Simulation summary

DFT-PBEsol run on S₆SnSr₂Zr (No. 164) finished: mean atomic volume = 23.8 Å³ per atom